Computed values

rev-vdW-DF2 predicts that the cleavage of surface-bound SiCl₂N(C(CH₃)(NCH₃))(CH₃) into SiClN(C(CH₃)(NCH₃))(CH₃) and Cl adsorbates on MnP-type RhSi(011) with silicon termination (lattice constants b < a < c) has a d(Si–Cl) at the transition state for the bond being cleaved of 2.33 Å, an absolute value of the transition-state imaginary frequency, frozen slab of 25 cm⁻¹, a net charge on the adsorbate at the saddle point (Bader partitioning) of -0.22 e and a change in forward activation energy on including zero-point energy of -0.02 eV.
rev-vdW-DF2 predicts that the reaction SiCl* + H* → HCl* + Si* on Ni/Si-terminated NiSi(111) has a d(Si–Cl) at the transition state for the bond being cleaved of 2.73 Å, a chlorine-hydrogen distance in the activated complex (bond being formed) of 1.48 Å, an absolute value of the transition-state imaginary frequency, frozen slab of 333 cm⁻¹, a net charge on the adsorbate at the saddle point (Bader partitioning) of -0.07 e and a change in forward activation energy on including zero-point energy of -0.10 eV.
rev-vdW-DF2 predicts that scission of SiCl₂CH₂CHCH₂* into SiClCH₂CHCH₂* and Cl* on the (011) face of PtSi terminated by Si (axes b < a < c) has a d(Si–Cl) at the transition state for the bond being cleaved of 2.99 Å, an absolute value of the transition-state imaginary frequency, frozen slab of 72 cm⁻¹, a net charge on the adsorbate at the saddle point (Bader partitioning) of -1.25 e and a change in forward activation energy on including zero-point energy of -0.02 eV.
rev-vdW-DF2 gives *SiClF → *SiF + *Cl on TaSi₂(101̄2) (Si-terminated) (remark: the saddle is mainly another motion than the bond's breaking) a d(Si–Cl) at the transition state for the bond being cleaved of 2.15 Å, an absolute value of the transition-state imaginary frequency, frozen slab of 39 cm⁻¹, a net charge on the adsorbate at the saddle point (Bader partitioning) of -0.26 e and a change in forward activation energy on including zero-point energy of 0.00 eV.
rev-vdW-DF2 predicts that SiCl₃CH₃* dissociation to SiCl₂CH₃* + Cl* at the (110) surface of molybdenum (remark: the saddle is mainly another motion than the bond's breaking) has a d(Si–Cl) at the transition state for the bond being cleaved of 2.12 Å, an absolute value of the transition-state imaginary frequency, frozen slab of 80 cm⁻¹, a net charge on the adsorbate at the saddle point (Bader partitioning) of -0.31 e and a change in forward activation energy on including zero-point energy of -0.03 eV.
rev-vdW-DF2 predicts that the reaction SiCl2I* → SiClI* + Cl* on Si-terminated TiSi(210) (axes b < c < a) has a d(Si–Cl) at the transition state for the bond being cleaved of 2.98 Å, an absolute value of the transition-state imaginary frequency, frozen slab of 70 cm⁻¹, a net charge on the adsorbate at the saddle point (Bader partitioning) of -0.84 e and a change in forward activation energy on including zero-point energy of -0.01 eV.
rev-vdW-DF2 predicts that the reaction SiH2Cl* → SiH2* + Cl* on Si-terminated C54-TiSi2(111) has a d(Si–Cl) at the transition state for the bond being cleaved of 2.85 Å, an absolute value of the transition-state imaginary frequency, frozen slab of 49 cm⁻¹, a net charge on the adsorbate at the saddle point (Bader partitioning) of -0.67 e and a change in forward activation energy on including zero-point energy of -0.02 eV.
rev-vdW-DF2 gives cyclo[C(CH₂CH₃)(SiCl₂)CHCHCHCH]* ⟶ cyclo[C(CH₂CH₃)(SiCl)CHCHCHCH]* + Cl* on CoSi₂(111) with Si termination a d(Si–Cl) at the transition state for the bond being cleaved of 2.82 Å, an absolute value of the transition-state imaginary frequency, frozen slab of 77 cm⁻¹, a net charge on the adsorbate at the saddle point (Bader partitioning) of -1.41 e and a change in forward activation energy on including zero-point energy of 0.00 eV.